Simulation summary

SevenNet-0 (machine-learned potential) run on Na2HOCl (P2_1/m) finished: volume = 15.9 Å³ per atom
PET-OMat-S+D3(BJ) (machine-learned potential) run on BaTiP2S8 (P-3), ε_biax = +1.5% in the (0001) plane finished: volume = 21.4 Å³ per atom
HSE06 run on WAlO4 (C2/m) (remark: doubtful: it includes the strain energy of another functional's geometry) finished: energy of formation = -2.54 eV per atom
r2SCAN run on Cd2AlPO2 (Cmc21) finished: mean electron mass = 0.17 electron masses
MS-B86bl run on BaCuInSi2 (I-4m2) finished: energy of formation = -0.16 eV per atom
PBEsol run on Ba2Sr2P2O (I4/mmm), +2% biaxial strain in the (001) plane finished: volume = 28.4 Å³ per atom
optB86b-vdW run on Sc2RhNi (P4/mmm) finished: volume = 16.0 Å³ per atom
PBEsol run on ordered Zr0.5Ti0.5As (P-6m2) finished: lowest optical phonon at the zone centre (negative if imaginary) = 105.6 cm⁻¹
MACE-MPA-0 (machine-learned potential) run on NaAlVO4 (I-4) finished: bulk modulus = 44 GPa
HLE17 run on In3Al2N3Sb2 (R3m) finished: density of states within about 0.2 eV of the Fermi level = 0.169 states/eV per atom
r2SCAN run on AlGa3S2Te4 (P1) finished: energy of formation = -0.58 eV per atom
PBEsol run on TiNbRu4Al2 (Pmm2) finished: density of states within about 0.2 eV of the Fermi level = 0.705 states/eV per atom, shear modulus (Hill average) = 66.12 GPa, Young's modulus (Hill average) = 179.6 GPa, Poisson's ratio (Hill average) = 0.358, longitudinal speed of sound in a polycrystal = 5.881 km/s, transverse speed of sound in a polycrystal = 2.763 km/s
rVV10 run on Ti3Se5S (P31m) finished: bulk modulus = 39 GPa
MACE-MPA-0 (machine-learned potential) run on Sc2Hf2O5Se2 (I4/mmm) finished: lowest optical phonon at the zone centre (negative if imaginary) = 46.81 cm⁻¹
MACE-MPA-0 (machine-learned potential) run on Au2GeSb (R3m) finished: volume = 22.3 Å³ per atom
B1WC run on MoN2 (P-6m2) finished: volume = 9.2 Å³ per atom
PBEsol run on ZnTa2O6 (P42/mnm), -1.5% uniaxial strain along [001] (remark: without LO-TO splitting) finished: top optical phonon = 876 cm⁻¹
PBEsol run on Pb2Si (Imma) finished: energy of formation = 0.34 eV per atom
r2SCAN run on BaAg2HfS4 (I222) finished: calculated band gap = 1.42 eV
PBEsol run on Cd4Hg2STe5 (P3m1), ε_biax = +1% in the (0001) plane finished: volume = 33.0 Å³ per atom
PET-OMat-S (machine-learned potential) run on ScNaTe2 (P-3m1) (remark: without LO-TO splitting) finished: top optical phonon = 245 cm⁻¹
PBEsol run on Fe4Ir (I4/m) finished: energy of formation = -0.01 eV per atom
PET-OMat-S (machine-learned potential) run on IrNi2MgB (P4/mmm) finished: elastic constant C44 = 64.69 GPa, Poisson's ratio (Hill average) = 0.292, longitudinal speed of sound in a polycrystal = 5.583 km/s, transverse speed of sound in a polycrystal = 3.028 km/s, elastic Debye temperature = 435.5 K
PET-OMat-S (machine-learned potential) run on BiO2 (C2/c), uniaxial strain ε = -1.6% along [100] finished: lowest optical phonon at the zone centre (negative if imaginary) = 50.65 cm⁻¹
HSE06 run on Rb2PbCl6 (P-3m1), on the lattice of Cs2PbCl6 (remark: without LO-TO splitting) finished: top optical phonon = 274 cm⁻¹
LDA run on Ga5N2P2As (R3m) finished: volume = 16.6 Å³ per atom
HSE06 run on chalcopyrite ZnSnAs2 (I-42d), ε_biax = +0.5% in the (001) plane finished: lowest optical phonon at the zone centre (negative if imaginary) = 66.75 cm⁻¹
WC run on GeBiO2I (I4mm) finished: median energy of the optical transitions = 4.852 eV
rVV10 run on α-SnSe (Pnma) (remark: without LO-TO splitting) finished: top optical phonon = 173 cm⁻¹
PBEsol+SOC run on Na3MnH6 (R-3), ε_biax = -2.4% in the (11-20) plane finished: largest spin moment on one atom = 2.092 μB, largest orbital moment on one atom, in size = 0.077 μB
PET-MAD-S 1.6 (machine-learned potential) run on ordered Sn0.25Ge0.75Pb2 (P3m1) finished: elastic constant C44 = 12.50 GPa, Poisson's ratio (Hill average) = 0.336, longitudinal speed of sound in a polycrystal = 2.754 km/s, transverse speed of sound in a polycrystal = 1.368 km/s, elastic Debye temperature = 138.1 K
PBEsol run on ZnCdHg2Te4 (P-42m) (remark: doubtful) finished: lattice thermal conductivity along the c axis at 300 K = 1.552 W/(m K)